LiAsF6·3H2O in P63mc; r2SCAN+rVV10; bandgap pressure coefficient α_P: -147 meV/GPa; calculated ∂E_g/∂(ln V): 3.39 eV; calculated derivative of the smallest direct gap with respect to ln V: 3.34 eV; inverse volume compressibility: 23.0 GPa
ordered Mg0.75Zn0.25Se in P-43m; r2SCAN+rVV10; bandgap pressure coefficient α_P: 74.8 meV/GPa; calculated ∂E_g/∂(ln V): -4.08 eV; calculated derivative of the smallest direct gap with respect to ln V: -4.08 eV; inverse volume compressibility: 54.5 GPa
W4Na2O13 in C2/m; r2SCAN meta-GGA; electric field gradient V_zz at Na: 0.65 ×10²¹ V/m²; η of the EFG at Na: 0.64; absolute value of eQV_zz/h at the sodium nucleus: 1.64 MHz; highest Na NQR frequency: 0.872 MHz
V4Cs2O9 in I-42d; r2SCAN+U; stiffness matrix element C11: 91.2 GPa; stiffness matrix element C12: 36.1 GPa; stiffness matrix element C13: 21.2 GPa; stiffness matrix element C33: 60.3 GPa; stiffness matrix element C44: 11.8 GPa; stiffness matrix element C66: 32.4 GPa